{"compound": "β-Ti3Au", "space_group": "Pm-3n, No. 223", "system": "non-spin-polarized", "method": "DFT (r2SCAN)", "calculated energy gap [eV]": 0.0, "experiment": "Ti3Au (A15, Pm-3n): band gap = 0 eV (a metal, no gap)"}